First-principles data

compound & symmetry & system & theory & result \\
\hline
zinc-blende MgS & - & carriers: both & PBEsol, with HSE06's band energies & ambipolar mobility 16.2 cm²/(V s) \\
Nb2MoO6 & P2/c & - & r²SCAN+U & calculated lowest direct bandgap 0.68 eV; calculated band gap including spin-orbit coupling 0.46 eV \\